Calculated properties

| Crystal | Case | Method | Remark | O K-edge onset energy relative to that of the same atom in the defect-free cell [eV] | O K-edge XAS centroid shift vs. the same atom in the defect-free structure [eV] |
|---|---|---|---|---|---|
| non-crystalline InGaZnO4 | O atom (neighbours Zn at 1.88 Å (which has 3 O), Zn at 1.98 Å (4 O), Zn at 2.05 Å (4 O), Zn at 2.12 Å (4 O); 2.34 Å from the defect) at an O vacancy (charge +2; the missing O was bonded to 2 In and 2 Zn; nearest metals Zn at 2.2 Å, In at 2.3 Å, In at 2.4 Å, Zn at 2.5 Å and Zn at 3.4 Å) | r2SCAN with a full core hole | such values missed their lab check; a learned potential made the glass | -0.10 | -0.40 |
| amorphous In-Ga mixed oxide with a molar In-to-Ga ratio of 1:1 | O atom (neighbours Ga at 1.90 Å (which has 4 O), Ga at 1.96 Å (4 O), In at 2.27 Å (5 O), In at 2.32 Å (5 O); 2.5 Å from the defect) at an O vacancy (charge +2; the missing O was bonded to 1 In and 2 Ga; nearest metals In at 2.1 Å, Ga at 2.2 Å, Ga at 2.3 Å, Ga at 2.7 Å and Ga at 3.2 Å) | r2SCAN with half a core hole | such values missed their lab check; a learned potential made the glass; includes a lasting rearrangement of the glass | 0.13 | -0.62 |
| amorphous In-Zn oxide (In:Zn = 1:1) | O atom (of a hydroxyl; neighbours In at 2.15 Å (which has 6 O), In at 2.18 Å (6 O), In at 2.54 Å (6 O); H at 0.993 Å; 0.99 Å from the defect) at interstitial H (charge +1; as a hydroxyl; nearest metals In at 2.6 Å, Zn at 2.6 Å, In at 2.7 Å, In at 2.9 Å and In at 3.0 Å) | LAK with a full core hole on r2SCAN geometries | such values missed their lab check; a learned potential made the glass; includes a lasting rearrangement of the glass | 2.03 | 1.67 |
| amorphous In-Ga-Zn oxide (In:Ga:Zn = 3:1:2) | O atom (neighbours Zn at 1.97 Å (which has 4 O), Zn at 2.02 Å (4 O), In at 2.08 Å (5 O), Zn at 2.10 Å (5 O); 2.47 Å from the defect) at an O vacancy (charge +2; the missing O was bonded to 2 In and 2 Zn; nearest metals Zn at 2.1 Å, In at 2.4 Å, In at 2.5 Å, Zn at 2.5 Å and In at 3.2 Å) | r2SCAN with a full core hole | such values missed their lab check; a learned potential made the glass | 0.20 | -0.08 |
| a-InGaZnO (In:Ga:Zn = 3:1:1) | O atom (neighbours Ga at 1.85 Å (which has 4 O), In at 2.15 Å (6 O), In at 2.18 Å (6 O); 3.21 Å from the defect) at an O vacancy (charge 0; the missing O was bonded to 2 In and 1 Ga; nearest metals Ga at 1.6 Å, In at 1.9 Å, In at 2.6 Å, In at 3.5 Å and In at 3.7 Å) | r2SCAN with a full core hole | such values missed their lab check; a learned potential made the glass; it may ionize in a larger cell | -0.35 | 0.13 |
| a-InGaZnO (In:Ga:Zn = 1:1:4) | O atom (neighbours Ga at 1.85 Å (which has 4 O), Zn at 1.99 Å (4 O), Zn at 2.06 Å (4 O), Zn at 2.40 Å (4 O); 2.82 Å from the defect) at an O vacancy (charge 0; the missing O was bonded to 2 Ga and 1 Zn; nearest metals Ga at 1.4 Å, Ga at 1.6 Å, Zn at 1.7 Å, Ga at 3.1 Å and Ga at 3.5 Å) | r2SCAN with a full core hole | such values missed their lab check; a learned potential made the glass | -0.17 | -0.12 |
| non-crystalline In2O3 | O atom (of a hydroxyl; neighbours In at 2.25 Å (which has 5 O), In at 2.30 Å (6 O), In at 2.35 Å (6 O); H at 0.996 Å; 1.0 Å from the defect) at interstitial H (charge +1; as a hydroxyl; nearest metals In at 2.6 Å, In at 2.6 Å, In at 2.9 Å, In at 3.0 Å and In at 3.2 Å) | r2SCAN with a full core hole | such values missed their lab check; a learned potential made the glass | 1.95 | 1.18 |
| a-InGaZnO (In:Ga:Zn = 1:3:2) | O atom (neighbours Ga at 1.82 Å (which has 4 O), Ga at 1.87 Å (5 O), Zn at 2.01 Å (5 O); 3.31 Å from the defect) at an O vacancy (charge +2; the missing O was bonded to 1 In, 1 Ga and 1 Zn; nearest metals In at 2.4 Å, Zn at 2.4 Å, Ga at 3.2 Å, Ga at 3.3 Å and In at 3.4 Å) | LAK with a full core hole on r2SCAN geometries | such values missed their lab check; a learned potential made the glass; includes a lasting rearrangement of the glass | -0.77 | 0.12 |
| amorphous In-Ga mixed oxide with a molar In-to-Ga ratio of 3:1 | O atom (of a hydroxyl; neighbours In at 2.22 Å (which has 6 O), In at 2.26 Å (6 O), In at 2.60 Å (7 O); H at 0.975 Å; 0.97 Å from the defect) at interstitial H (charge +1; as a hydroxyl; nearest metals In at 2.6 Å, In at 2.7 Å, In at 2.8 Å, Ga at 2.9 Å and In at 3.5 Å) | LAK with a full core hole on r2SCAN geometries | such values missed their lab check; a learned potential made the glass | 1.90 | 0.83 |
| a-InGaZnO (In:Ga:Zn = 1:3:6) | O atom (neighbours Zn at 1.86 Å (which has 3 O), Ga at 1.89 Å (4 O), Zn at 1.95 Å (3 O), Zn at 2.17 Å (3 O); 2.7 Å from the defect) at an O vacancy (charge 0; the missing O was bonded to 1 Ga and 2 Zn; nearest metals Zn at 1.6 Å, Ga at 1.6 Å, Zn at 2.2 Å, Zn at 2.6 Å and Ga at 3.3 Å) | LAK with a full core hole on r2SCAN geometries | such values missed their lab check; a learned potential made the glass | -0.29 | 0.03 |
| amorphous In-Zn mixed oxide with a molar In-to-Zn ratio of 1:3 | O atom (neighbours Zn at 1.84 Å (which has 3 O), Zn at 1.92 Å (4 O), Zn at 2.01 Å (4 O), Zn at 2.12 Å (5 O); 2.83 Å from the defect) at an O vacancy (charge +2; the missing O was bonded to 2 In and 1 Zn; nearest metals In at 2.3 Å, Zn at 2.3 Å, In at 2.7 Å, Zn at 2.8 Å and Zn at 2.9 Å) | r2SCAN with half a core hole | such values missed their lab check; a learned potential made the glass | -0.71 | -0.26 |
| a-InGaZnO (In:Ga:Zn = 2:1:2) | O atom (neighbours Ga at 1.83 Å (which has 4 O), Ga at 1.86 Å (3 O), Zn at 1.93 Å (4 O); 2.71 Å from the defect) at an O vacancy (charge 0; the missing O was bonded to 3 In and 1 Ga; nearest metals Ga at 1.8 Å, In at 2.0 Å, In at 2.4 Å, In at 2.5 Å and Ga at 3.5 Å) | r2SCAN with a full core hole | such values missed their lab check; a learned potential made the glass | -0.28 | -0.08 |
| a-InGaZnO (In:Ga:Zn = 10:1:1) | O atom (of a hydroxyl; neighbours In at 2.07 Å (which has 6 O), In at 2.26 Å (6 O); H at 0.984 Å; 0.98 Å from the defect) at interstitial H (charge +1; as a hydroxyl; nearest metals Ga at 2.4 Å, In at 2.6 Å, In at 2.9 Å, In at 3.1 Å and In at 3.3 Å) | r2SCAN with a full core hole | such values missed their lab check; a learned potential made the glass; includes a lasting rearrangement of the glass | 2.21 | 1.06 |
| a-InGaZnO (In:Ga:Zn = 5:1:3) | O atom (neighbours Zn at 1.89 Å (which has 3 O), In at 2.18 Å (5 O), In at 2.27 Å (5 O), In at 2.27 Å (5 O); 2.61 Å from the defect) at an O vacancy (charge +2; the missing O was bonded to 2 In and 2 Zn; nearest metals Zn at 2.3 Å, In at 2.6 Å, Zn at 2.8 Å, In at 2.8 Å and Ga at 3.1 Å) | r2SCAN with a full core hole | such values missed their lab check; a learned potential made the glass; includes a lasting rearrangement of the glass | 0.05 | -0.08 |
| a-InGaZnO (In:Ga:Zn = 5:1:6) | O atom (neighbours Zn at 2.12 Å (which has 4 O), In at 2.13 Å (5 O), In at 2.16 Å (5 O), Zn at 2.17 Å (5 O); 2.27 Å from the defect) at an O vacancy (charge +2; the missing O was bonded to 1 In and 3 Zn; nearest metals Zn at 2.0 Å, In at 2.3 Å, Zn at 2.4 Å, Zn at 2.5 Å and In at 3.6 Å) | r2SCAN with a full core hole | such values missed their lab check; a learned potential made the glass | -0.10 | -0.12 |
| non-crystalline Ga2O3 | O atom (neighbours Ga at 1.85 Å (which has 4 O), Ga at 1.89 Å (5 O), Ga at 2.04 Å (5 O); 2.37 Å from the defect) at an O vacancy (charge +2; the missing O was bonded to 3 Ga; nearest metals Ga at 2.1 Å, Ga at 2.1 Å, Ga at 2.3 Å, Ga at 2.7 Å and Ga at 3.1 Å) | r2SCAN with a full core hole | such values missed their lab check; a learned potential made the glass | 0.27 | -0.04 |
| a-InGaZnO (In:Ga:Zn = 2:1:1) | O atom (of a hydroxyl; neighbours In at 2.22 Å (which has 5 O), In at 2.30 Å (6 O), In at 2.45 Å (6 O); H at 0.986 Å; 0.99 Å from the defect) at interstitial H (charge +1; as a hydroxyl; nearest metals In at 2.6 Å, Ga at 2.6 Å, In at 2.6 Å, Ga at 2.6 Å and In at 2.9 Å) | r2SCAN with half a core hole | such values missed their lab check; a learned potential made the glass; includes a lasting rearrangement of the glass | 1.64 | 1.08 |
| a-InGaZnO (In:Ga:Zn = 1:2:1) | O atom (of a hydroxyl; neighbours Ga at 1.90 Å (which has 4 O), Ga at 1.97 Å (5 O); H at 0.971 Å; 0.97 Å from the defect) at interstitial H (charge +1; as a hydroxyl; nearest metals Ga at 2.4 Å, Ga at 2.4 Å, Zn at 2.4 Å, Ga at 2.7 Å and Zn at 2.8 Å) | LAK with a full core hole on r2SCAN geometries | such values missed their lab check; a learned potential made the glass | 1.59 | 0.92 |